Computed values

- ordered Cs<sub>0.75</sub>Rb<sub>0.25</sub>Te (Pm): LAK (remark: doubtful: it includes the strain energy of another functional's geometry) energy of mixing from CsTe and RbTe in the Pbam structure 5.003 meV/atom